r²SCAN on HSE06 geometries gives Mo_Si in 4H-SiC (4H polytype, charge +1, spin 1/2, on the quasi-cubic site of Si, about Cs symmetry, nucleus: C with 4 Si at 1.88 to 1.89 Å, 4.84 Å from the atom with the most spin, mean of 2 alike) a site spin magnetisation (Voronoi-cell integration) of 0.004 electrons.
PBEsol on HSE06 geometries gives a nearest-neighbor Si_Hf–Ti_Hf pair in monoclinic HfO2 (charge -1, spin 1/2, about C1 symmetry, nucleus: Si with 4 O at 1.65 to 1.73 Å and 1 Ti at 2.83 Å, part of the defect, 2.83 Å from the atom with the most spin) a site spin magnetisation (Voronoi-cell integration) of 0.003 electrons.
PBEsol on HSE06 geometries predicts that a nearest-neighbor S_Ge–Si_Ge pair in Ge (at the measured lattice, charge +1, spin 1/2, about Cs symmetry, nucleus: Si with 1 S at 2.26 Å and 3 Ge at 2.39 to 2.43 Å, part of the defect, 4.2 Å from the atom with the most spin) has a site spin magnetisation (Voronoi-cell integration) of 0.035 electrons.
HSE gives Nb on Ga's site in wurtzite GaN (space group P63mc) (charge 0, spin 1, about C3v symmetry, nucleus: Nb with 4 N at 2.06 to 2.16 Å, part of the defect and with the most spin) a site spin magnetisation (Voronoi-cell integration) of 1.508 electrons, a s-orbital spin population in the atom's PAW sphere of 0.012 electrons, a site-projected net spin of p character (PAW sphere) of 0.008 electrons and a d-projected spin magnetization within the atom's PAW sphere of 1.411 electrons.
HSE gives a nearest-neighbor Ga_Al–Ti_Al pair in AlN (charge 0, spin 1/2, about C1 symmetry, nucleus: Ti with 4 N at 1.96 to 2.05 Å, part of the defect and with the most spin) a site spin magnetisation (Voronoi-cell integration) of 0.873 electrons, a s-orbital spin population in the atom's PAW sphere of 0.007 electrons, a site-projected net spin of p character (PAW sphere) of 0.006 electrons and a d-projected spin magnetization within the atom's PAW sphere of 0.829 electrons.
r²SCAN on HSE06 geometries predicts that interstitial Ir in zinc-blende GaAs (space group F-43m) (charge +2, spin 1/2, about Cs symmetry, nucleus: Ga with 4 As at 2.46 to 2.47 Å, 4.14 Å from the atom with the most spin) has a site spin magnetisation (Voronoi-cell integration) of 0.021 electrons.
PBEsol on HSE06 geometries gives a nearest-neighbor Sr_La–Y_La pair in A-La2O3 (charge 0, spin 1/2, about C1 symmetry, nucleus: La with 7 O at 2.36 to 2.73 Å, 2.66 Å from the atom with the most spin) (remark: a lower, rearranged state exists) a site spin magnetisation (Voronoi-cell integration) of -0.006 electrons.
r²SCAN on HSE06 geometries gives a nearest-neighbor Sr_Zr–Ta_Zr pair in monoclinic ZrO2 (charge -2, spin 1/2, about C1 symmetry, nucleus: Zr with 7 O at 2.06 to 2.27 Å, 3.42 Å from the atom with the most spin) a site spin magnetisation (Voronoi-cell integration) of 0.016 electrons.
r²SCAN on HSE06 geometries predicts that a nearest-neighbor Au_Si–Bi_Si pair in Si (charge +1, spin 3/2, about C3v symmetry, nucleus: Si with 4 Si at 2.34 to 2.36 Å, 6.4 Å from the atom with the most spin, mean of 3 alike) (remark: the ground state is unsure) has a site spin magnetisation (Voronoi-cell integration) of 0.028 electrons.
DD-PBE0 on HSE06 geometries gives W on Hf's site next to a vacancy of O in HfZrO4 (space group Pc) (polar orthorhombic phase, Hf and Zr in alternate (001) planes, charge 0, spin 1, on the O site with 2 Hf and 2 Zr at a mean 2.19 Å, about C1 symmetry, nucleus: W with 6 O at 2.07 to 2.17 Å, part of the defect and with the most spin) a site spin magnetisation (Voronoi-cell integration) of 1.602 electrons.
HSE gives a nearest-neighbor N_O–N_O pair in cubic Y2O3 (space group Ia-3) (charge +1, spin 1/2, about C2 symmetry, nucleus: Y with 5 O at 2.23 to 2.30 Å and 1 N at 2.46 Å, 2.46 Å from the atom with the most spin, mean of 4 alike) a site spin magnetisation (Voronoi-cell integration) of 0.023 electrons, a s-orbital spin population in the atom's PAW sphere of 0.004 electrons, a site-projected net spin of p character (PAW sphere) of 0.015 electrons, a d-projected spin magnetization within the atom's PAW sphere of 0.016 electrons and a f-orbital spin population in the atom's PAW sphere of 0.003 electrons.
r²SCAN on HSE06 geometries gives a vacancy of P next to interstitial H in zinc-blende GaP (space group F-43m) (charge -1, spin 1/2, about Cs symmetry, nucleus: Ga with 1 H at 2.29 Å and 3 P at 2.39 to 2.40 Å, with the most spin) a site spin magnetisation (Voronoi-cell integration) of 0.343 electrons.
PBEsol on HSE06 geometries predicts that B on Si's site next to Zr on Si's site in alpha-quartz SiO2 (space group P3221) (charge 0, spin 1/2, about C1 symmetry, nucleus: Si with 4 O at 1.60 to 1.64 Å, 3.01 Å from the atom with the most spin) has a site spin magnetisation (Voronoi-cell integration) of 0.002 electrons.
PBEsol on HSE06 geometries predicts that Ta on Sn's site next to a vacancy of Sn in rutile SnO2 (space group P42/mnm) (charge -2, spin 1/2, about C1 symmetry, nucleus: Sn with 6 O at 1.93 to 2.12 Å, 2.1 Å from the atom with the most spin) has a site spin magnetisation (Voronoi-cell integration) of -0.006 electrons.
HSE gives Ag_Mg in MgO (charge +2, spin 1/2, about D4h symmetry, nucleus: Ag with 6 O at 2.02 to 2.17 Å, part of the defect and with the most spin) a site spin magnetisation (Voronoi-cell integration) of 0.312 electrons, a s-orbital spin population in the atom's PAW sphere of -0.004 electrons, a site-projected net spin of p character (PAW sphere) of -0.007 electrons, a d-projected spin magnetization within the atom's PAW sphere of 0.336 electrons and a f-orbital spin population in the atom's PAW sphere of -0.001 electrons.
HSE gives vanadium on the aluminum site in sapphire (Al2O3) (charge +1, spin 1/2, about C1 symmetry, nucleus: Al with 6 O at 1.85 to 1.96 Å, 3.28 Å from the atom with the most spin) a site spin magnetisation (Voronoi-cell integration) of 0.003 electrons, a s-orbital spin population in the atom's PAW sphere of 0.001 electrons, a site-projected net spin of p character (PAW sphere) of 0.002 electrons and a d-projected spin magnetization within the atom's PAW sphere of 0.001 electrons.